Formula & Case & Theory & Remark & Principal value of A(⁹⁵Mo) smallest in magnitude [MHz] & Middle-magnitude principal component of the molybdenum-95 hyperfine interaction [MHz] & Largest-magnitude principal value of the ⁹⁵Mo hyperfine tensor [MHz] & Core-polarization contribution to the isotropic ⁹⁵Mo hyperfine constant [MHz] \\
\hline
c-silicon & $\mathrm{Mo_{Si}}$ center, charge 0, spin 1, about Td symmetry, nucleus: Mo with 4 Si at 2.44 to 2.45 Å, part of the defect and with the most spin & HSE06 & transition-metal guests' couplings missed their lab check; the orbital term is left out, and may be large & 33.0 & 33.0 & 33.0 & 14.1 \\